MACE-MPA-0 (machine-learned potential) gives Al₄HfTaC₅ (R3m) (remark: without LO-TO splitting) a top zone-centre optical mode of 712 cm-1. LAK gives RbAu (Pm-3m) (remark: without LO-TO splitting) a top zone-centre optical mode of 67 cm-1.